Calculated properties

Compound; Space group; Functional; Remark; Result
LaVS4; No. 1; r2SCAN+rVV10; -; "largest atomic moment 1.68 μB; magnetisation 0.00 T; lead of parallel spins over the best other order -11 meV per magnetic atom"
NiVF4; No. 113; r2SCAN+U; -; "largest atomic moment 2.26 μB; magnetisation 0.00 T; lead of parallel spins over the best other order -20 meV per magnetic atom"
FeV2O5; No. 2; r2SCAN+U; -; "largest atomic moment 3.45 μB; magnetisation 0.24 T; lead of parallel spins over the best other order -9 meV per magnetic atom"
CrVF7; No. 2; r2SCAN+U+rVV10; -; "largest atomic moment 2.40 μB; magnetisation 0.00 T; lead of parallel spins over the best other order -7 meV per magnetic atom"
Ag2ScRuO5; No. 12; DFT-r2SCAN; -; "largest atomic moment 1.35 μB; magnetisation 0.00 T; lead of parallel spins over the best other order -183 meV per magnetic atom"
Y2VTe5; No. 5; r2SCAN+rVV10; the magnetic order is undecided; "largest atomic moment 2.53 μB; magnetisation 0.14 T"
LaSc3Si3; No. 9; DFT-r2SCAN; the magnetic order is undecided; "largest atomic moment 0.19 μB; magnetisation 0.03 T; size of the spin polarisation at Fermi level 13 %"
Co2AlGe; No. 187; DFT-r2SCAN; -; "largest atomic moment 1.09 μB; magnetisation 0.00 T; size of the spin polarisation at Fermi level 0.00 %; lead of parallel spins over the best other order -60 meV per magnetic atom"